Simulation summary

We ran r²SCAN+rVV10 on Ca3PN(110) with a Ta(110) overlayer and found that its shortest interatomic distance across the interface is 1.95 angstrom and its dipole potential step across the interface is 4.13 eV. When Pb3O4(100) with a PtTe2(0001) overlayer, fit 2 is calculated with r²SCAN+rVV10 (remark: this method failed a lab check: work of separation), the work of interfacial separation is 0.353 J/m2. We ran r²SCAN+rVV10 with HSE06 band edges on Pnma CaTiO3(010) on Cmc21 Bi2GeO5(100) and found that its valence band offset of CaTiO3 with respect to Bi2GeO5 is 0.271 eV and its conduction band offset of CaTiO3 with respect to Bi2GeO5 is 0.666 eV. We ran r²SCAN+rVV10 with HSE06 band edges on Re(0001) on top of AlN(11-20) (remark: this method failed a lab check: a barrier's change between two metals on one substrate) and found that its n-SBH is 3.00 eV and its p-SBH is 2.65 eV. When Y2GeO5(10-1) on top of Ca2GeO4(101) is calculated with r²SCAN+rVV10 with HSE06 band edges, the valence band offset of Y2GeO5 with respect to Ca2GeO4 is 0.442 eV and the conduction band offset of Y2GeO5 with respect to Ca2GeO4 is 0.851 eV. We ran r²SCAN+rVV10 with HSE06 band edges on LaYO3(110) on top of AlInP2(100) [zincblende (110)], fit 2 and found that its valence band offset of LaYO3 with respect to AlInP2 is -1.74 eV and its conduction band offset of LaYO3 with respect to AlInP2 is 2.42 eV. We ran r²SCAN+rVV10 on Ge(100) with a K2MgH4(001) overlayer and found that its shortest interatomic distance across the interface is 1.84 angstrom and its dipole potential step across the interface is -4.07 eV. When the (010) surface plane of Sc-Fe-Ga compound ScFe6Ga6 in Immm is calculated with r2SCAN, the surface energy is 1.66 J/m2. When Fm-3m ZrB12(111) on R-3m Ba2PCl(0001) is calculated with r²SCAN+rVV10 (remark: this method failed a lab check: work of separation), the work of interfacial separation is 0.639 J/m2. We ran r²SCAN+rVV10 on Si(111) with a PbSe(111) overlayer, fit 3 and found that its shortest interatomic distance across the interface is 2.27 angstrom. When Pm-3n W(111) on Pmn21 Cu3AsS4(010) is calculated with r²SCAN+rVV10 (remark: this method failed a lab check: work of separation), the work of interfacial separation is 3.93 J/m2. When rhombohedral BaTiO3(11-20) with a Sn(100) overlayer is calculated with r²SCAN+rVV10 (remark: this method failed a lab check: work of separation), the work of interfacial separation is 0.673 J/m2. When Pt6Si5(001) with an In(101) overlayer, fit 2 is calculated with r²SCAN+rVV10, the work of interfacial separation is 2.25 J/m2, the shortest interatomic distance across the interface is 2.71 angstrom and the Φ(In) − Φ(Pt6Si5) is -1.31 eV. We ran r²SCAN+rVV10 with HSE06 band edges on cubic TaN(100) on top of Xe(100) (remark: this method failed a lab check: a barrier's change between two metals on one substrate) and found that its n-SBH is 1.42 eV and its p-SBH is 5.55 eV. We ran r2SCAN on the 4H-SiC/a-Ta0.7Si0.3O2.35 interface (remark: a learned potential made the glass) and found that its gate dielectric density is 5.44 g cm⁻³ and its high-frequency dielectric constant of the insulator is 3.29. We ran HSE06 + spin-orbit coupling on the Al0.8125In0.1875P/MgSe0.1875S0.8125 heterojunction on a (110) GaAs substrate (remark: this method failed a lab check: barrier for electrons) and found that its conduction band offset of MgSe0.1875S0.8125 with respect to Al0.8125In0.1875P is 0.379 eV.